First-principles data

Within HSE06 (partly with r²SCAN force constants) + T-matrix and Boltzmann transport, a vanadium dopant on an In site in InAs (neutral defect with 2 unpaired electrons, concentration 1 × 10²⁰ cm⁻³) (remark: the same calculation in r2SCAN missed its lab check; leaves out scattering by the defect's spin or reorientation) is found to have a k_L (T = 200 K) of 29.6 W m-1 K-1, a k_L (T = 400 K) of 15.3 W m-1 K-1 and a k_L (T = 600 K) of 9.89 W m-1 K-1.
The Be_Ge defect in Ge (experimental lattice constant, charge state -2, T_d symmetry) was studied in RPBE, where its average Be–Ge bond length (4 bonds of the defect Be, 64-site supercell, single k-point) equals 2.220 Å.